Simulation summary

1. diamond cubic Si, Ga–B defect pair (Ga_Si–B_Si), q = 0, C3v: PBEsol at r2SCAN's lattice (remark: the structure may be metastable in r2SCAN; the ground state's spin is unsure; the structure changed as it relaxed) mean distance from B to 3 Si neighbours (for the defect's B, 64-site cell, one k-point) 2.042 Å